Simulation summary

* ZnTe (F-43m), intrinsic SF on (111), ε⊥ = +3% (tension positive), energies as enthalpies at the resulting constant normal stress: LDA on r2SCAN geometries change in electron potential energy across the fault in the direction of the cation face -0.024 eV
* InAs (F-43m), intrinsic SF on (111), 2% biaxial tensile strain in the plane: LDA on r2SCAN geometries change in electron potential energy across the fault in the direction of the cation face 0.030 eV
* CdS (P63mc), I2 stacking fault on (0001), under 3% compressive strain along the plane's normal, counting the work against that constant stress: LDA on r2SCAN geometries change in electron potential energy across the fault in the direction of the cation face -0.088 eV
* BAs (F-43m), extrinsic stacking fault (ESF) on (111): PBEsol on r2SCAN geometries change in electron potential energy across the fault in the direction of the cation face -0.057 eV
* GaP (P6_3mc), extrinsic stacking fault (ESF) on (0001): HSE06 on r2SCAN geometries change in electron potential energy across the fault in the direction of the cation face -0.001 eV
* SiC (F-43m), twin lamella three spacings thick on (111), both faces together: LDA on r2SCAN geometries change in electron potential energy across the fault in the direction of the cation face 0.243 eV
* GaAs (F-43m), extrinsic stacking fault (ESF) on (111): HSE06 on r2SCAN geometries change in electron potential energy across the fault in the direction of the cation face 0.004 eV
* ZnS (F-43m), intrinsic SF on (111), ε⊥ = +3% (tension positive), energies as enthalpies at the resulting constant normal stress: HSE06 on r2SCAN geometries change in electron potential energy across the fault in the direction of the cation face 0.024 eV
* InP (F-43m), coherent twin boundary on (111), a rotation twin, under 3% tensile strain along the plane's normal, counting the work against that constant stress: PBEsol on r2SCAN geometries change in electron potential energy across the fault in the direction of the cation face 0.008 eV
* CdSe (P6_3mc), (0001) intrinsic stacking fault with ...ABABCACA... stacking: LDA on r2SCAN geometries change in electron potential energy across the fault in the direction of the cation face -0.038 eV
* AlN (F-43m), hexagonal stacking inclusion, four layers thick, on (111), for the pair of bounding faces: HSE06 on r2SCAN geometries change in electron potential energy across the fault in the direction of the cation face 1.00 eV
* ZnSe (F-43m), coherent twin boundary with (111) as the twin plane, rotation twin, 3% tensile strain normal to the plane, including the work done against that constant stress: HSE06 on r2SCAN geometries change in electron potential energy across the fault in the direction of the cation face 0.007 eV
* InN (P63mc), I1 stacking fault on (0001): HSE06 on r2SCAN geometries change in electron potential energy across the fault in the direction of the cation face -0.118 eV
* BP (F-43m), extrinsic stacking fault (ESF) on (111): PBEsol on r2SCAN geometries change in electron potential energy across the fault in the direction of the cation face -0.097 eV
* AlSb (F-43m), coherent twin boundary with (111) as the twin plane, rotation twin, 3% tensile strain normal to the plane, including the work done against that constant stress: PBEsol on r2SCAN geometries change in electron potential energy across the fault in the direction of the cation face 0.001 eV
* GaN (P6_3mc), (0001) intrinsic stacking fault with ...ABABCBCB... stacking, 2% biaxial tensile strain in the plane: HSE06 on r2SCAN geometries change in electron potential energy across the fault in the direction of the cation face -0.132 eV
* ZnO (P6_3mc), cubic stacking inclusion, four layers thick, on (0001), for the pair of bounding faces: HSE06 on r2SCAN geometries change in electron potential energy across the fault in the direction of the cation face -0.377 eV
* CdTe (F-43m), coherent twin boundary with (111) as the twin plane, rotational twin: PBEsol on r2SCAN geometries change in electron potential energy across the fault in the direction of the cation face 0.005 eV
* GaSb (F-43m), intrinsic stacking fault on (111), under 3% compressive strain along the plane's normal, counting the work against that constant stress: LDA on r2SCAN geometries change in electron potential energy across the fault in the direction of the cation face -0.020 eV
* InSb (F-43m), coherent twin boundary with (111) as the twin plane, rotation twin, 3% tensile strain normal to the plane, including the work done against that constant stress: PBEsol on r2SCAN geometries change in electron potential energy across the fault in the direction of the cation face -0.004 eV
* BeTe (F-43m), hexagonal stacking inclusion, four layers thick, on (111), for the pair of bounding faces: HSE06 on r2SCAN geometries change in electron potential energy across the fault in the direction of the cation face -0.084 eV
* AlAs (F-43m), intrinsic SF on (111), ε⊥ = +3% (tension positive), energies as enthalpies at the resulting constant normal stress: LDA on r2SCAN geometries change in electron potential energy across the fault in the direction of the cation face 0.033 eV
* BeSe (F-43m), intrinsic SF on (111): HSE06 on r2SCAN geometries change in electron potential energy across the fault in the direction of the cation face -0.010 eV